Computed values

rhombohedral SrMgAgAu [R3m] / r²SCAN / mean Bader charge (Sr): 1.39 e / mean Bader charge (Mg): 1.44 e / mean Bader charge (Ag): -1.08 e / mean Bader charge (Au): -1.76 e
monoclinic Cu₃Sn(PO₄)₄ [Pm] / r²SCAN / field gradient Vzz (Sn): 12.9 ×10²¹ V/m² / field gradient's asymmetry (Sn): 0.04
orthorhombic Fr₂TeS₂ [Cmc2₁] / r²SCAN+rVV10 shifted to the HSE06 gap / refractive index at 589 nm (along a): 2.70 / refractive index at 589 nm (along b): 2.12 / refractive index at 589 nm (along c): 2.61
triclinic Co₂Mn₃Fe(PO₄)₆ [P1] / r²SCAN+U / magnetisation: 0.14 T